DFT results

Crystal	Symmetry	Case	Method	Remark	Result
hexagonal Ag5Se (silver selenide)	P-62m	(10-10)-oriented surface, film 4.4 angstroms in thickness	r2SCAN	-	specific surface energy 1.0 J/m²
orthorhombic intermetallic Sr2Au3AgGa4	C222	point defect Cu_Au (5-fold site), on 1 of 9 sublattice sites	vdW-DF2	-	substitutional energy 0.7 eV
CoGeTe	Pbca	neutral Ge vacancy, 24-atom cell	r2SCAN+rVV10	-	total spin magnetic moment of the cell 2 Bohr magnetons; largest on-site spin moment 1.071 Bohr magnetons
hexagonal intermetallic Mn3Ga	P63/mmc	(10-10)-oriented surface, film 8.8 angstroms in thickness	PBEsol	not the ground state; doubtful: the cells may be in different spin or electronic states, so their differences needn't come from the stated change	magnetic moment 0.1 Bohr magnetons per atom
In5AlAs2Sb4	Pmm2	neutral In vacancy (site 5 of 5), 24-atom cell, from the pure elements	PET-OMat-S (machine-learned potential)	doubtful	E_form 0.2 eV
Ti2TaNbCo12	P4/mmm	neutral Nb-on-Ti antisite, 32-atom cell, from the pure elements	r2SCAN	doubtful: the cells may be in different spin or electronic states, so their differences needn't come from the stated change	E_form 0.3 eV
tetragonal Ti2SiSb3	P-4m2	point defect Bi_Sb (9-fold site), on 1 of 12 sublattice sites	PBEsol	-	substitutional energy 0.5 eV
tetragonal intermetallic LaCdIn2Al4	P4/mmm	-	r2SCAN	-	theoretical VBM–CBM gap 0.0 eV
tetragonal intermetallic RhCu5	P4/mmm	(110)-oriented surface, film 5.5 angstroms in thickness	r2SCAN	-	specific surface energy 1.9 J/m²
trigonal Ti2SnO6 (titanium tin oxide)	P-31m	point defect In_Ti, on 1 of 6 sublattice sites	LDA	-	theoretical width of the largest electronic gap close to E_F 1.859 eV; theoretical gap between the highest occupied and lowest unoccupied levels 0.000 eV
Nb2AlC MAX phase	P63/mmc	-	WC	-	electronic density of states near the Fermi level (within about 0.4 eV) 0.376 states/eV per atom
Ag4Hg3Sn2Se9	P1	In substituting for Hg (site 1 of 3), 1 in 6	SOGGA	doubtful: it includes the strain energy of another functional's geometry	substitutional energy -0.6 eV
PdAu	Pmma	(100) surface, 9.3 Å film	r2SCAN	-	electronic density of states near the Fermi level (within about 0.2 eV) 0.735 states/eV per atom
rhombohedral Pd2AgB (palladium silver boride)	R3m	point defect N_i⁰, relative to the pure elements, supercell of 28 atoms	PBEsol	-	E_form 1.4 eV
trigonal SrFeOsO6 (strontium iron osmium oxide)	P312	-	SevenNet-l3i5 (machine-learned potential)	-	polycrystalline shear modulus in the Voigt-Reuss-Hill approximation 33.61 GPa; Young's modulus (Voigt–Reuss–Hill average) 88.47 GPa; maximum zone-centre phonon frequency ω_max of the modelled cell 736.2 cm⁻¹; energy of mixing ΔE_mix (reference states: SrOs2O6 and SrFe2O6, both in space group P-31m) -216.2 meV per atom; Poisson's ratio (Hill) 0.316; aggregate compressional wave velocity V_P 4.715 km/s
monoclinic intermetallic Au4Ag5In	C2/m	-	PBEsol	-	volume per atom 17 Å³ per atom